First-principles data

formula	method	shortest nearest-neighbour distance across the interface [Å]	dipole-induced potential shift at the interface [eV]
Li (100) grown on MgCN2 (01-12)	r2SCAN+rVV10	2.08	0.493
Al (100) grown on MgBe2N2 (10-11)	r2SCAN+rVV10	2.05	1.75
Zr (10-10) grown on CaO2 (001)	r2SCAN+rVV10	1.92	-1.50
TmIn3 (110) grown on GaAs (110)	r2SCAN+rVV10	2.69	-0.996
K (110) grown on MoSe2 (0001)	r2SCAN+rVV10	3.15	-1.91
Al (100) grown on CuAlTe2 (001), fit 3	r2SCAN+rVV10	2.39	-0.932
SrMg (100) grown on Ba2SnO4 (001)	r2SCAN+rVV10	2.02	2.83
Cu (111) grown on ZrSe2 (0001)	r2SCAN+rVV10	2.38	-0.350